First-principles data

Q: What does PBE give for rhombohedral InAlO3 (R3m) (remark: without LO-TO splitting)?
A: The maximum zone-center phonon frequency (no LO-TO splitting) is 632 cm⁻¹.

Q: What does MACE-MPA-0 (machine-learned potential) give for tetragonal Sr2NbRuO6 (I4/m) (remark: without LO-TO splitting)?
A: The maximum zone-center phonon frequency (no LO-TO splitting) is 683 cm⁻¹.

Q: What does LDA give for rhombohedral YInN2 (R-3m) (using the ScInN2 cell parameters) (remark: without LO-TO splitting)?
A: The maximum zone-center phonon frequency (no LO-TO splitting) is 653 cm⁻¹.

Q: What does PBEsol give for hexagonal ordered K0.5Li0.5S (P63/mmc) (remark: without LO-TO splitting)?
A: The maximum zone-center phonon frequency (no LO-TO splitting) is 503 cm⁻¹.

Task: estimate the PET-OMat-S (machine-learned potential) result for hexagonal MnPtGe (P63/mmc) (remark: without LO-TO splitting).
Answer: maximum zone-center phonon frequency (no LO-TO splitting) 223 cm⁻¹

Q: What does PBEsol give for trigonal Ti2Si3C5 (P3m1) (remark: without LO-TO splitting)?
A: The maximum zone-center phonon frequency (no LO-TO splitting) is 850 cm⁻¹.

Task: estimate the PET-MAD-S 1.6 (machine-learned potential) result for cubic TiGe (Fm-3m) (using the ZrGe cell parameters) (remark: without LO-TO splitting).
Answer: maximum zone-center phonon frequency (no LO-TO splitting) 219 cm⁻¹

Task: estimate the PBE result for zinc blende Sn0.5Ge0.5 (remark: without LO-TO splitting).
Answer: maximum zone-center phonon frequency (no LO-TO splitting) 217 cm⁻¹